α-cristobalite SiO2(101) slab bearing 4.9 single silanols (≡Si-OH) per square nanometer of surface, band of the bend of OH bonded to Si (mixed with the motion of the slab's own bonds; Si-O stretch of OH bonded to Si; the lower in wavenumber of 2 such; 2 modes per cell) at the reacting site after the step O-H* + HfCl4 → O-HfCl3* + HCl, simulation cell of 1.6 nm²
functional: r2SCAN+rVV10
remark: such values missed their lab check in r2SCAN+rVV10; the product may have lower forms; less sure, as it couples to atoms that were held
lowest harmonic frequency in the band: 858 1/cm
ν̃_harm of the band's highest-wavenumber component: 875 1/cm
harmonic wavenumber for polarization perpendicular to the surface: 874 1/cm
harmonic vibrational wavenumber for polarisation in the surface plane: 861 1/cm